Simulation summary

Task: estimate the r²SCAN result for Au8Zn2Sn(100) surface (#12) (7.1 Å film).
Answer: surface energy 0.9 J/m²

Task: estimate the TM result for WIr2Al8(001) surface (#71) (16.5 Å film) (remark: doubtful: it includes the strain energy of another functional's geometry).
Answer: surface energy 2.3 J/m²